- BaIr3P2 [P6/mmm]: r2SCAN meta-GGA D_calc 12.56 g/cc, signed distance to the hull of all other phases (positive above) 214 meV atom⁻¹, cohesive energy per atom 5.66 eV per atom, total density of states (TDOS) at EF 0.41 per eV per atom
- AgTaO3 [R-3c]: r2SCAN meta-GGA D_calc 9.23 g/cc, signed distance to the hull of all other phases (positive above) -1 meV atom⁻¹, cohesive energy per atom 6.10 eV per atom [experiment: AgTaO3 (perovskite type): density 9.244 g/cm³ (X-ray cell volume)]
- Ca2PBr [R-3m]: r2SCAN meta-GGA D_calc 2.93 g/cc, signed distance to the hull of all other phases (positive above) -53 meV atom⁻¹
- RbTl3O2F4 [Pmc21]: r2SCAN+rVV10 D_calc 7.96 g/cc, cohesive energy per atom 3.51 eV per atom